Computed values

bare Co(0001), ordered monolayer of the thiol C11H24S (R-SH → RS* + ½ H2, R = undecyl), 5.44 molecules per nm², 2 per cell | BEEF-vdW on rev-vdW-DF2 geometries (remark: not checked against measurements; uncertain by about 0.2 μB) | spin moment of the ferromagnetic slab after coating minus that before -0.4 μB per molecule